| formula | space group | system | functional | result |
|---|---|---|---|---|
| AgCu2I4 | P-42m | Cd substituting for Cu, 1 in 8 | r2SCAN | unit cell dimension a 6.048 angstrom; c 6.394 angstrom; average distance from the dopant site to its 4 nearest neighbors 2.818 angstrom; atomic volume change ΔΩ/Ω0 2.599 % |
| monoclinic Mg₅Pd₆Sn | No. 10 | Zn_{Pd} (next to 7 Mg, 6 Pd and 1 Sn), 1 in 12 | r2SCAN | unit cell dimension a 4.510 angstrom; cell length b 6.384 angstrom; c 7.112 angstrom; average distance from the dopant site to its 14 nearest neighbors 2.953 angstrom; atomic volume change ΔΩ/Ω0 0.769 % |
| C3N | Cmmm | P substituting for C (site 2 of 2), 1 in 24 | rVV10 | unit cell dimension a 4.361 angstrom; cell length b 7.544 angstrom; average distance from the dopant site to its 3 nearest neighbors 1.650 angstrom; atomic volume change ΔΩ/Ω0 3.158 % |
| rhombohedral Cd₆HgTe₇ | No. 160 | - | r2SCAN | unit cell dimension a 4.640 angstrom; c 79.49 angstrom |